Computed values

TM gives the (1 0 0) surface plane of CrRu2 (space group Pnma) (10.3 Å film) a work function φ of 4.5 eV.